bare Mo(110), S atom (bonded to H and C, and to 2 Mo of the surface) of intact adsorbed BuSH, coverage 0.89 per nm² by r2SCAN+rVV10 (remark: at best metastable, as a reacted form is lower) => d_S-H 1.36 Å, d_S-C 1.85 Å, minimum S–Mo bond distance to the substrate 2.42 Å, largest S(adsorbate)–Mo(surface) bond distance 2.45 Å, height above the topmost non-hydrogen atom of the adsorbate-free surface 2.1 Å
amorphous SiO2 with 4.1 Si-CH3 per nm², S atom (in a molecule with no bond to the surface; bonded to H and C) of intact adsorbed PhSH, coverage 0.69 per nm² by r2SCAN+rVV10 (remark: one small patch, and a learned potential made the glass) => d_S-H 1.34 Å, d_S-C 1.76 Å, height above the topmost non-hydrogen atom of the adsorbate-free surface 0.4 Å